At the r2SCAN meta-GGA level, Li9Al4Sn5 in P-3m1 shows an optical absorption per unit volume of a small spherical particle in water between 400 and 700 nm of 8.7 μm²/μm³ and an optical absorption per unit volume of a small spherical particle in water between 700 and 1350 nm of 5.0 μm²/μm³. According to r2SCAN+rVV10, C6H6NBr in P21/m, monoclinic has a ⟨q_Bader⟩(C) of 0.18 e, a ⟨q_Bader⟩(H) of 0.06 e, a ⟨q_Bader⟩(N) of -1.32 e and a ⟨q_Bader⟩(Br) of -0.12 e. According to r2SCAN meta-GGA, Sc2Pd3Zn4 in C2/m, monoclinic has a density of states at the Fermi level of 0.29 per eV per atom. At the r2SCAN meta-GGA level, Sc4TiGa5 in P4/mmm, tetragonal shows a ⟨q_Bader⟩(Sc) of 1.37 e, a ⟨q_Bader⟩(Ti) of 0.99 e and a ⟨q_Bader⟩(Ga) of -1.29 e. According to r2SCAN meta-GGA, LuY7O12 in I212121 has an EFG Vzz (Lu) of -12.3 ×10²¹ V/m², a ηQ(Lu) of 0.28, a magnitude of the Lu quadrupole coupling constant of 1036 MHz and a highest Lu NQR frequency of 220 MHz. At the r2SCAN+rVV10 level, MgSb4Se7 in C2/m, monoclinic shows a bulk modulus K of 32 GPa. According to r2SCAN meta-GGA, UAm2N4 in Pbam, orthorhombic has an abs(m_spin) on U (SOC) of 0.19 Bohr magnetons, an abs(m_spin) on Am (SOC) of 5.21 Bohr magnetons, an abs(m_spin) on N (SOC) of 0.14 Bohr magnetons and a net spin moment with SOC of 11.64 μB per formula unit. At the r2SCAN meta-GGA level, Mg3Pd in Pmmn, orthorhombic shows a spectral width of the hyperbolic regime of 0.00 eV and an average imaginary part of the interband relative permittivity (800–2500 nm) of 39.